{"compound": "W₃ScN₆(112̄5) surface", "space_group": "P6₃/mcm, hexagonal", "method": "r2SCAN meta-GGA", "surface energy [J/m^2]": 1.05}
{"compound": "Y3ScO6", "space_group": "Ia-3", "system": "(111) surface", "method": "r2SCAN meta-GGA", "surface energy [J/m^2]": 1.05}